Mg2CuZn3 (space group R-3m, no. 166) was studied in r2SCAN meta-GGA, where its shear modulus equals 57.9 GPa, its Young's modulus equals 141 GPa, its Poisson ratio equals 0.22, its density equals 5.55 g/cm³, its hydrostatic bulk modulus equals 84.9 GPa and its universal anisotropy index equals 0.22.

Within r2SCAN meta-GGA, K3VMo3O13·2H2O (space group C2/m, no. 12) is found to have a shear modulus of 15.6 GPa, a Young's modulus of 40.1 GPa, a Poisson ratio of 0.28, a density of 3.41 g/cm³, a hydrostatic bulk modulus of 30.7 GPa and a universal anisotropy index of 0.42.

Within r2SCAN meta-GGA, Y6Ga2O (space group P21/c, no. 14) is found to have a shear modulus of 36.1 GPa, a Young's modulus of 91.1 GPa, a Poisson ratio of 0.26, a density of 5.10 g/cm³, a hydrostatic bulk modulus of 63.4 GPa and a universal anisotropy index of 0.38.

Within r2SCAN meta-GGA, NbFeAs (space group Pnma, no. 62) is found to have a shear modulus of 72.0 GPa, a Young's modulus of 188 GPa, a Poisson ratio of 0.31, a density of 8.44 g/cm³, a hydrostatic bulk modulus of 162 GPa and a universal anisotropy index of 0.85.